Computed values

[Rh(C3H2O4)(H2O)4]+ in water, octahedral, singlet, ligand bound by 2 carboxyl O; ligand, in any protonation state: malonate; ωB97M-V/SMD//B3LYP-D4 with no outer waters; Wiberg bond order from Rh to the ligand's carboxyl O 0.48; lowest Wiberg bond order from Rh to water 0.29; highest Wiberg bond order from Rh to water 0.35